DFT results

chalcopyrite CuBSe2 [I-42d], Na_Cu, 1-in-8 replacement
functional: DFT-HSE06
remark: doubtful: it includes the strain energy of another functional's geometry
substitution energy: -0.34 eV